- Td-tantalum iridium telluride, structure optimized with r2SCAN, axes chosen so that c > b > a: PBEsol + Boltzmann transport with a constant mean free path (remark: not checked against measurements; without dispersion, so weakly bound layers or chains may lie too far apart; its Fermi surface is small, so slight doping could change this greatly) orbital magnetoresistance with the field perpendicular to the current (three-axis average, field × mean free path = 100 T nm) 4.9 %, orbital magnetoresistance with the field perpendicular to the current (three-axis average, field × mean free path = 1000 T nm) 150 %, orbital Δρ_∥/ρ_0 averaged over three axes at Bℓ = 100 T·nm 1.8 %, orbital Δρ_∥/ρ_0 averaged over three axes at Bℓ = 1000 T·nm 14 %
- ScSn2 (I41/amd), r2SCAN structure: r²SCAN + SOC + Boltzmann transport with a constant mean free path (remark: not checked against measurements) orbital magnetoresistance with the field perpendicular to the current (three-axis average, field × mean free path = 100 T nm) 3.7 %, orbital magnetoresistance with the field perpendicular to the current (three-axis average, field × mean free path = 1000 T nm) 86 %, orbital Δρ_∥/ρ_0 averaged over three axes at Bℓ = 100 T·nm 1.5 %, orbital Δρ_∥/ρ_0 averaged over three axes at Bℓ = 1000 T·nm 23 %
- CrB-type ZrPd, geometry optimized at the r²SCAN level, axis convention a < c < b: r²SCAN + Boltzmann transport with a constant mean free path (remark: not checked against measurements; the lattice has imaginary phonons at 295 K in one or more functionals) orbital magnetoresistance with the field perpendicular to the current (three-axis average, field × mean free path = 100 T nm) 1.1 %, orbital magnetoresistance with the field perpendicular to the current (three-axis average, field × mean free path = 1000 T nm) 34 %, orbital Δρ_∥/ρ_0 averaged over three axes at Bℓ = 100 T·nm 0.56 %, orbital Δρ_∥/ρ_0 averaged over three axes at Bℓ = 1000 T·nm 16 %
- Zr6CoAs2 (P-62m, No. 189), r²SCAN geometry: HSE06 + Boltzmann transport with a constant mean free path (remark: not checked against measurements) orbital magnetoresistance with the field perpendicular to the current (three-axis average, field × mean free path = 100 T nm) 0.89 %, orbital magnetoresistance with the field perpendicular to the current (three-axis average, field × mean free path = 1000 T nm) 33 %, orbital Δρ_∥/ρ_0 averaged over three axes at Bℓ = 100 T·nm 0.52 %, orbital Δρ_∥/ρ_0 averaged over three axes at Bℓ = 1000 T·nm 20 %
- Li4RhH4 (I4/m, No. 87), r²SCAN geometry: r²SCAN + Boltzmann transport with a constant mean free path (remark: not checked against measurements) orbital magnetoresistance with the field perpendicular to the current (three-axis average, field × mean free path = 100 T nm) 0.26 %, orbital magnetoresistance with the field perpendicular to the current (three-axis average, field × mean free path = 1000 T nm) 11 %, orbital Δρ_∥/ρ_0 averaged over three axes at Bℓ = 100 T·nm 0.14 %, orbital Δρ_∥/ρ_0 averaged over three axes at Bℓ = 1000 T·nm 6.2 %
- SrPdGa3 (Cmcm, No. 63), r2SCAN cell and atomic positions, with b > a > c: PBEsol + Boltzmann transport with a constant mean free path (remark: not checked against measurements) orbital magnetoresistance with the field perpendicular to the current (three-axis average, field × mean free path = 100 T nm) 2.8 %, orbital magnetoresistance with the field perpendicular to the current (three-axis average, field × mean free path = 1000 T nm) 55 %, orbital Δρ_∥/ρ_0 averaged over three axes at Bℓ = 100 T·nm 1.6 %, orbital Δρ_∥/ρ_0 averaged over three axes at Bℓ = 1000 T·nm 25 %
- Pt2Ga (Pmma, No. 51), r2SCAN-relaxed structure, b < c < a: HSE06 + Boltzmann transport with a constant mean free path (remark: not checked against measurements) orbital magnetoresistance with the field perpendicular to the current (three-axis average, field × mean free path = 100 T nm) 2.7 %, orbital magnetoresistance with the field perpendicular to the current (three-axis average, field × mean free path = 1000 T nm) 78 %, orbital Δρ_∥/ρ_0 averaged over three axes at Bℓ = 100 T·nm 0.83 %, orbital Δρ_∥/ρ_0 averaged over three axes at Bℓ = 1000 T·nm 9.7 %
- La2TeI2 (R-3m), r2SCAN structure: HSE06 + Boltzmann transport with a constant mean free path (remark: not checked against measurements; without dispersion, so weakly bound layers or chains may lie too far apart) orbital magnetoresistance with the field perpendicular to the current (three-axis average, field × mean free path = 100 T nm) 2.5 %, orbital magnetoresistance with the field perpendicular to the current (three-axis average, field × mean free path = 1000 T nm) 93 %, orbital Δρ_∥/ρ_0 averaged over three axes at Bℓ = 100 T·nm 4.0 %, orbital Δρ_∥/ρ_0 averaged over three axes at Bℓ = 1000 T·nm 120 %
- Zr5Sb4 (P63/mcm), r2SCAN structure: r²SCAN + Boltzmann transport with a constant mean free path (remark: not checked against measurements) orbital magnetoresistance with the field perpendicular to the current (three-axis average, field × mean free path = 100 T nm) 4.1 %, orbital magnetoresistance with the field perpendicular to the current (three-axis average, field × mean free path = 1000 T nm) 66 %, orbital Δρ_∥/ρ_0 averaged over three axes at Bℓ = 100 T·nm 2.1 %, orbital Δρ_∥/ρ_0 averaged over three axes at Bℓ = 1000 T·nm 25 %
- 4H-silver, r²SCAN geometry: LAK + Boltzmann transport with a constant mean free path (remark: not checked against measurements) orbital magnetoresistance with the field perpendicular to the current (three-axis average, field × mean free path = 100 T nm) 0.51 %, orbital magnetoresistance with the field perpendicular to the current (three-axis average, field × mean free path = 1000 T nm) 8.7 %, orbital Δρ_∥/ρ_0 averaged over three axes at Bℓ = 100 T·nm 0.048 %, orbital Δρ_∥/ρ_0 averaged over three axes at Bℓ = 1000 T·nm 1.1 %
- Lu5Ni2In4 (Pbam), r2SCAN structure, axes c < a < b: r²SCAN + Boltzmann transport with a constant mean free path (remark: not checked against measurements) orbital magnetoresistance with the field perpendicular to the current (three-axis average, field × mean free path = 100 T nm) 3.0 %, orbital magnetoresistance with the field perpendicular to the current (three-axis average, field × mean free path = 1000 T nm) 58 %, orbital Δρ_∥/ρ_0 averaged over three axes at Bℓ = 100 T·nm 1.2 %, orbital Δρ_∥/ρ_0 averaged over three axes at Bℓ = 1000 T·nm 16 %
- Pd16S7 (I-43m, No. 217), r²SCAN geometry: r²SCAN + SOC + Boltzmann transport with a constant mean free path (remark: not checked against measurements) orbital magnetoresistance with the field perpendicular to the current (three-axis average, field × mean free path = 100 T nm) 2.7 %, orbital magnetoresistance with the field perpendicular to the current (three-axis average, field × mean free path = 1000 T nm) 63 %, orbital Δρ_∥/ρ_0 averaged over three axes at Bℓ = 100 T·nm 1.8 %, orbital Δρ_∥/ρ_0 averaged over three axes at Bℓ = 1000 T·nm 29 %
- YNiGa2 (Cmcm, No. 63), geometry optimized at the r²SCAN level, axis convention a < c < b: PBEsol + Boltzmann transport with a constant mean free path (remark: not checked against measurements) orbital magnetoresistance with the field perpendicular to the current (three-axis average, field × mean free path = 100 T nm) 0.98 %, orbital magnetoresistance with the field perpendicular to the current (three-axis average, field × mean free path = 1000 T nm) 24 %, orbital Δρ_∥/ρ_0 averaged over three axes at Bℓ = 100 T·nm 0.27 %, orbital Δρ_∥/ρ_0 averaged over three axes at Bℓ = 1000 T·nm 7.2 %
- Na5Sn2 (R-3m), r2SCAN structure: r²SCAN + SOC + Boltzmann transport with a constant mean free path (remark: not checked against measurements) orbital magnetoresistance with the field perpendicular to the current (three-axis average, field × mean free path = 100 T nm) 0.46 %, orbital magnetoresistance with the field perpendicular to the current (three-axis average, field × mean free path = 1000 T nm) 24 %, orbital Δρ_∥/ρ_0 averaged over three axes at Bℓ = 100 T·nm 0.27 %, orbital Δρ_∥/ρ_0 averaged over three axes at Bℓ = 1000 T·nm 14 %
- Y2Ni2Sn (Immm, No. 71), structure optimized with r2SCAN, axes chosen so that c > b > a: PBEsol + Boltzmann transport with a constant mean free path (remark: not checked against measurements) orbital magnetoresistance with the field perpendicular to the current (three-axis average, field × mean free path = 100 T nm) 1.6 %, orbital magnetoresistance with the field perpendicular to the current (three-axis average, field × mean free path = 1000 T nm) 48 %, orbital Δρ_∥/ρ_0 averaged over three axes at Bℓ = 100 T·nm 0.65 %, orbital Δρ_∥/ρ_0 averaged over three axes at Bℓ = 1000 T·nm 15 %
- LiAg2Al (Fm-3m), r2SCAN structure: PBEsol + Boltzmann transport with a constant mean free path (remark: not checked against measurements) orbital magnetoresistance with the field perpendicular to the current (three-axis average, field × mean free path = 100 T nm) 0.53 %, orbital magnetoresistance with the field perpendicular to the current (three-axis average, field × mean free path = 1000 T nm) 19 %, orbital Δρ_∥/ρ_0 averaged over three axes at Bℓ = 100 T·nm 0.21 %, orbital Δρ_∥/ρ_0 averaged over three axes at Bℓ = 1000 T·nm 8.1 %
- θ-CuAl2 (I4/mcm), r2SCAN structure: HSE06 + Boltzmann transport with a constant mean free path (remark: not checked against measurements) orbital magnetoresistance with the field perpendicular to the current (three-axis average, field × mean free path = 100 T nm) 2.4 %, orbital magnetoresistance with the field perpendicular to the current (three-axis average, field × mean free path = 1000 T nm) 52 %, orbital Δρ_∥/ρ_0 averaged over three axes at Bℓ = 100 T·nm 1.9 %, orbital Δρ_∥/ρ_0 averaged over three axes at Bℓ = 1000 T·nm 31 %
- T2-phase Ta5GeB2, r²SCAN geometry: r²SCAN + SOC + Boltzmann transport with a constant mean free path (remark: not checked against measurements) orbital magnetoresistance with the field perpendicular to the current (three-axis average, field × mean free path = 100 T nm) 1.6 %, orbital magnetoresistance with the field perpendicular to the current (three-axis average, field × mean free path = 1000 T nm) 52 %, orbital Δρ_∥/ρ_0 averaged over three axes at Bℓ = 100 T·nm 0.43 %, orbital Δρ_∥/ρ_0 averaged over three axes at Bℓ = 1000 T·nm 8.4 %
- La5Pb3As (P6_3/mcm, No. 193), r²SCAN geometry: PBEsol + Boltzmann transport with a constant mean free path (remark: not checked against measurements; its Fermi surface is small, so slight doping could change this greatly) orbital magnetoresistance with the field perpendicular to the current (three-axis average, field × mean free path = 100 T nm) 7.8 %, orbital magnetoresistance with the field perpendicular to the current (three-axis average, field × mean free path = 1000 T nm) 200 %, orbital Δρ_∥/ρ_0 averaged over three axes at Bℓ = 100 T·nm 2.9 %, orbital Δρ_∥/ρ_0 averaged over three axes at Bℓ = 1000 T·nm 31 %
- LiAg2Ge (Fm-3m, No. 225), r²SCAN geometry: HSE06 + Boltzmann transport with a constant mean free path (remark: not checked against measurements) orbital magnetoresistance with the field perpendicular to the current (three-axis average, field × mean free path = 100 T nm) 0.51 %, orbital magnetoresistance with the field perpendicular to the current (three-axis average, field × mean free path = 1000 T nm) 21 %, orbital Δρ_∥/ρ_0 averaged over three axes at Bℓ = 100 T·nm 0.51 %, orbital Δρ_∥/ρ_0 averaged over three axes at Bℓ = 1000 T·nm 17 %
- Y2B3C2 (Cmmm, No. 65), geometry optimized at the r²SCAN level, axis convention a < c < b: r²SCAN + SOC + Boltzmann transport with a constant mean free path (remark: not checked against measurements) orbital magnetoresistance with the field perpendicular to the current (three-axis average, field × mean free path = 100 T nm) 0.91 %, orbital magnetoresistance with the field perpendicular to the current (three-axis average, field × mean free path = 1000 T nm) 32 %, orbital Δρ_∥/ρ_0 averaged over three axes at Bℓ = 100 T·nm 0.48 %, orbital Δρ_∥/ρ_0 averaged over three axes at Bℓ = 1000 T·nm 11 %
- Hf2In5 (P4/mbm), r2SCAN structure: r²SCAN + Boltzmann transport with a constant mean free path (remark: not checked against measurements) orbital magnetoresistance with the field perpendicular to the current (three-axis average, field × mean free path = 100 T nm) 4.0 %, orbital magnetoresistance with the field perpendicular to the current (three-axis average, field × mean free path = 1000 T nm) 86 %, orbital Δρ_∥/ρ_0 averaged over three axes at Bℓ = 100 T·nm 2.7 %, orbital Δρ_∥/ρ_0 averaged over three axes at Bℓ = 1000 T·nm 42 %
- Re2N (P63/mmc), r2SCAN structure: r²SCAN + Boltzmann transport with a constant mean free path (remark: not checked against measurements) orbital magnetoresistance with the field perpendicular to the current (three-axis average, field × mean free path = 100 T nm) 0.98 %, orbital magnetoresistance with the field perpendicular to the current (three-axis average, field × mean free path = 1000 T nm) 23 %, orbital Δρ_∥/ρ_0 averaged over three axes at Bℓ = 100 T·nm 0.20 %, orbital Δρ_∥/ρ_0 averaged over three axes at Bℓ = 1000 T·nm 2.6 %
- LaCuPb (P6_3/mmc, No. 194), r²SCAN geometry: LAK + Boltzmann transport with a constant mean free path (remark: not checked against measurements) orbital magnetoresistance with the field perpendicular to the current (three-axis average, field × mean free path = 100 T nm) 3.5 %, orbital magnetoresistance with the field perpendicular to the current (three-axis average, field × mean free path = 1000 T nm) 100 %, orbital Δρ_∥/ρ_0 averaged over three axes at Bℓ = 100 T·nm 0.67 %, orbital Δρ_∥/ρ_0 averaged over three axes at Bℓ = 1000 T·nm 11 %
- Pt5ZnP (P4/mmm, No. 123), r²SCAN geometry: r²SCAN + Boltzmann transport with a constant mean free path (remark: not checked against measurements) orbital magnetoresistance with the field perpendicular to the current (three-axis average, field × mean free path = 100 T nm) 1.5 %, orbital magnetoresistance with the field perpendicular to the current (three-axis average, field × mean free path = 1000 T nm) 31 %, orbital Δρ_∥/ρ_0 averaged over three axes at Bℓ = 100 T·nm 0.43 %, orbital Δρ_∥/ρ_0 averaged over three axes at Bℓ = 1000 T·nm 12 %
- Heusler Ni2HfAl (Fm-3m), r2SCAN structure: HSE06 + Boltzmann transport with a constant mean free path (remark: not checked against measurements) orbital magnetoresistance with the field perpendicular to the current (three-axis average, field × mean free path = 100 T nm) 1.3 %, orbital magnetoresistance with the field perpendicular to the current (three-axis average, field × mean free path = 1000 T nm) 39 %, orbital Δρ_∥/ρ_0 averaged over three axes at Bℓ = 100 T·nm 0.71 %, orbital Δρ_∥/ρ_0 averaged over three axes at Bℓ = 1000 T·nm 11 %
- Ag2ScAl (Fm-3m, No. 225), r²SCAN geometry: r²SCAN + Boltzmann transport with a constant mean free path (remark: not checked against measurements) orbital magnetoresistance with the field perpendicular to the current (three-axis average, field × mean free path = 100 T nm) 0.85 %, orbital magnetoresistance with the field perpendicular to the current (three-axis average, field × mean free path = 1000 T nm) 44 %, orbital Δρ_∥/ρ_0 averaged over three axes at Bℓ = 100 T·nm 0.34 %, orbital Δρ_∥/ρ_0 averaged over three axes at Bℓ = 1000 T·nm 6.0 %
- V3GeC (Cmcm, No. 63), geometry optimized at the r²SCAN level, axis convention a < c < b: r²SCAN + Boltzmann transport with a constant mean free path (remark: not checked against measurements) orbital magnetoresistance with the field perpendicular to the current (three-axis average, field × mean free path = 100 T nm) 2.3 %, orbital magnetoresistance with the field perpendicular to the current (three-axis average, field × mean free path = 1000 T nm) 50 %, orbital Δρ_∥/ρ_0 averaged over three axes at Bℓ = 100 T·nm 0.87 %, orbital Δρ_∥/ρ_0 averaged over three axes at Bℓ = 1000 T·nm 16 %
- Au2Ga (Cmc2_1, No. 36), geometry optimized at the r²SCAN level, axis convention a < c < b: r²SCAN + SOC + Boltzmann transport with a constant mean free path (remark: not checked against measurements) orbital magnetoresistance with the field perpendicular to the current (three-axis average, field × mean free path = 100 T nm) 3.9 %, orbital magnetoresistance with the field perpendicular to the current (three-axis average, field × mean free path = 1000 T nm) 96 %, orbital Δρ_∥/ρ_0 averaged over three axes at Bℓ = 100 T·nm 1.9 %, orbital Δρ_∥/ρ_0 averaged over three axes at Bℓ = 1000 T·nm 32 %
- cementite-type Pd3Si, r2SCAN cell and atomic positions, with b > a > c: LAK + Boltzmann transport with a constant mean free path (remark: not checked against measurements) orbital magnetoresistance with the field perpendicular to the current (three-axis average, field × mean free path = 100 T nm) 3.2 %, orbital magnetoresistance with the field perpendicular to the current (three-axis average, field × mean free path = 1000 T nm) 87 %, orbital Δρ_∥/ρ_0 averaged over three axes at Bℓ = 100 T·nm 2.0 %, orbital Δρ_∥/ρ_0 averaged over three axes at Bℓ = 1000 T·nm 30 %
- luberoite (Pt5Se4), structure optimized with r2SCAN, axes chosen so that c > a > b: LAK + Boltzmann transport with a constant mean free path (remark: not checked against measurements) orbital magnetoresistance with the field perpendicular to the current (three-axis average, field × mean free path = 100 T nm) 3.8 %, orbital magnetoresistance with the field perpendicular to the current (three-axis average, field × mean free path = 1000 T nm) 88 %, orbital Δρ_∥/ρ_0 averaged over three axes at Bℓ = 100 T·nm 2.7 %, orbital Δρ_∥/ρ_0 averaged over three axes at Bℓ = 1000 T·nm 49 %
- Li2AuGe (F-43m), r2SCAN structure: r²SCAN + SOC + Boltzmann transport with a constant mean free path (remark: not checked against measurements) orbital magnetoresistance with the field perpendicular to the current (three-axis average, field × mean free path = 100 T nm) 0.57 %, orbital magnetoresistance with the field perpendicular to the current (three-axis average, field × mean free path = 1000 T nm) 20 %, orbital Δρ_∥/ρ_0 averaged over three axes at Bℓ = 100 T·nm 0.59 %, orbital Δρ_∥/ρ_0 averaged over three axes at Bℓ = 1000 T·nm 16 %